Formula & Symmetry & Case & Functional & Electron affinity [eV] \\
\hline
rhombohedral cesium scandium sulfide CsScS$_2$ & R3m, No. 160 & (11$\bar{2}$0) surface, 5.7 Å thin film & LDA & 2.58 \\